First-principles data

formula, case, method, remark, peak cross-section of the O K-edge absorption (1st of 3 peaks) [Mb], peak cross-section of the O K-edge absorption (2nd of 3 peaks) [Mb], peak cross-section of the O K-edge absorption (3rd of 3 peaks) [Mb]
amorphous In-Ga-Zn-O (In:Ga:Zn = 2:1:1), "O atom (neighbours Ga at 1.93 Å (which has 5 O), Zn at 1.98 Å (4 O), In at 2.25 Å (5 O), In at 2.37 Å (5 O); 2.55 Å from the defect) at an O vacancy (charge 0; the missing O was bonded to 1 In, 1 Ga and 1 Zn; nearest metals Ga at 1.4 Å, In at 1.8 Å, Zn at 2.0 Å, In at 3.6 Å and In at 3.8 Å), 1 eV smearing, energy calibration from the experimental ZnO peak position", r2SCAN with half a core hole, not checked against measurements; a learned potential made the glass, 1.05, 1.01, 0.70
amorphous Ga-Zn-O with Ga:Zn = 1:2, "O atom (neighbours Ga at 1.89 Å (which has 3 O), Ga at 1.89 Å (5 O), Zn at 1.96 Å (4 O); 3.18 Å from the defect) at an O vacancy (charge 0; the missing O was bonded to 2 Ga and 1 Zn; nearest metals Zn at 1.5 Å, Ga at 1.9 Å, Ga at 2.4 Å, Ga at 2.9 Å and Zn at 3.2 Å), 1 eV smearing, energy calibration from the experimental ZnO peak position", LAK with a full core hole on r2SCAN geometries, not checked against measurements; a learned potential made the glass; includes a lasting rearrangement of the glass, 0.99, 0.96, 0.43